First-principles data

interstitial C near the interface of SiO2 on the polar faces of 4H-SiC, 6.1 Å into the 4H-SiC from interface 2, the C face, (000-1), of 4H-SiC against SiO2, bonded to 1 C + 2 Si at charge +2, bonded to 4 Si at charge -2 by HISS (remark: one site in one model; a lower state of another sort isn't counted; the same calculation in HSE06 missed its lab check) => effective correlation energy U for defect charge q = +1 0.75 eV
O interstitial in amorphous InGaZnO4, peroxide site, distances for charge 0: r(In–O_a) = 2.16, 2.40 Å, r(Ga–O_b) = 1.86 Å, r(In–O_b) = 2.24 Å by DFT (r2SCAN) (remark: a learned potential made the glass; not checked against measurements, and a related check on crystals missed; a single hole may be bound too weakly; one site in one model; the holes would rather be in the valence band) => effective Hubbard correlation energy U of the defect 0.39 eV